DFT results

formula & space group & case & method & strain perpendicular to the (0001) plane [%] \\
\hline
Cd$_{4}$Zn$_{3}$S$_{5}$Te$_{2}$ & No. 160 & biaxially strained by +1% in the (0001) plane & DFT (r2SCAN) & -0.696 \\